DFT results

BaPbHf2O6 (Amm2), neutral Ba interstitial, 30-atom cell
functional: HSE
calculated maximum gap around the Fermi energy: 1.215 eV
calculated occupied-unoccupied gap: 0.957 eV

Cu2Ni3Ge2 (copper nickel germanide) (R-3m, rhombohedral)
functional: GGA-PBEsol
incompressibility: 165 GPa

WPdNi2Ge2 (tungsten palladium nickel germanide) (P4mm, tetragonal), neutral palladium-on-nickel antisite defect, 24-atom cell
functional: r²SCAN
electronic DOS in a window of about ±0.4 eV centered on the Fermi energy: 0.654 states/eV per atom

Ca3LaGe2 (calcium lanthanum germanide) (Pmc21, orthorhombic)
functional: r²SCAN+D3(BJ)-ATM
calculated energy gap: 0.00 eV

Mo2C (molybdenum carbide) (Pnnm, orthorhombic), (010) surface, 10.4 Å film
functional: optB88-vdW
vacuum work function: 3.34 eV
expt.: Mo2C (phase not stated): work function = 4.74 eV

InAl2N2P (Cm, monoclinic), neutral vacancy on the phosphorus sublattice (next to 4 Al), 36-atom cell, from the pure elements
functional: HSE
remark: doubtful: it includes the strain energy of another functional's geometry
formation energy: 3.44 eV

Ti8C5 (titanium carbide) (R-3m, rhombohedral), germanium replacing carbon (site 3 of 3), 1 in 10
functional: GGA-PBEsol
substitutional energy: 3.96 eV

TiIrCoAl (P4mm), Ni substituting for Ir, 1 in 8
functional: HSE
remark: doubtful: it includes the strain energy of another functional's geometry
substitutional energy: 1.00 eV

ScZr4Se8 (R-3m), neutral C interstitial, 26-atom cell, from the pure elements
functional: r²SCAN+SOC
remark: doubtful: it includes the strain energy of another functional's geometry
formation energy: 2.17 eV

Pd-Au-Cu-Sn compound Pd2Au3CuSn6 (P-3m1, trigonal), (10-10) surface, 10.9 Å film
functional: r²SCAN+SOC
electronic DOS in a window of about ±0.2 eV centered on the Fermi energy: 0.470 states/eV per atom

Ba3Mg2As4 (barium magnesium arsenide) (C2/m, monoclinic), rubidium replacing barium (6-fold site), 1 in 12
functional: optB88-vdW
remark: doubtful: it includes the strain energy of another functional's geometry
substitutional energy: 1.67 eV

Ti-Rh compound TiRh7 (Fm-3m, cubic), magnesium replacing titanium, 1 in 4
functional: r²SCAN-L
remark: doubtful: it includes the strain energy of another functional's geometry
substitutional energy: 1.10 eV

Mg2HgZnTe4 (P-4m2), Ga substituting for Zn, 1 in 4
functional: SevenNet-l3i5 (machine-learned potential)
substitutional energy: 0.55 eV

MgMoN2 (P63/mmc), Pd substituting for Mg, 1 in 8
functional: HSE
remark: doubtful: it includes the strain energy of another functional's geometry
substitutional energy: 5.60 eV

SnSi11 (tin silicide) (Pm, monoclinic), neutral vacancy on the silicon sublattice (site 8 of 11), 24-atom cell
functional: WC
maximum site-projected spin moment: 0.017 μ_B

Al2TeSe (P3m1, trigonal)
functional: r²SCAN+D3(BJ)
calculated maximum gap around the Fermi energy: 1.329 eV
calculated occupied-unoccupied gap: 1.329 eV

CaAuAs (calcium gold arsenide) (P31m, trigonal), neutral vacancy on the calcium sublattice, 27-atom cell, from the pure elements
functional: r²SCAN
formation energy: 3.59 eV

Mg2SiO4 (P-3m1, trigonal), manganese replacing magnesium (site 1 of 2), 1 in 12
functional: GAM
net spin magnetisation per cell: 5 μ_B
maximum site-projected spin moment: 4.631 μ_B

ThCr2Si2-type LaCo2P2 (I4/mmm), (101) surface, 3.5 Å film
functional: GGA-PBEsol
average nearest-neighbour interatomic distance: 2.288 Å
slab thickness between the outermost nuclei: 2.344 Å
minimum distance between any two atoms: 2.125 Å

Mg2InSbN4 (Pmn21, orthorhombic), gold replacing magnesium, 1 in 8
functional: HSE
remark: doubtful
calculated maximum gap around the Fermi energy: 0.984 eV

Cs2CuBrCl6 (I4/mmm)
functional: HSE
calculated min. direct gap: 1.444 eV

La3IrPt (C2/m), (001) surface, 9.4 Å film
functional: HSE
electronic DOS in a window of about ±0.2 eV centered on the Fermi energy: 0.596 states/eV per atom

CeBr3 (cerium bromide) (P63/m, hexagonal), (10-10) surface, 13.8 Å film
functional: r²SCAN
remark: doubtful: it includes the strain energy of another functional's geometry
surface energy per unit area: 0.07 J m⁻²

Mg3GaSn4 (Pmmm), neutral Sn-on-Ga antisite, 32-atom cell, from the pure elements
functional: HSE
remark: doubtful: it includes the strain energy of another functional's geometry
formation energy: 0.29 eV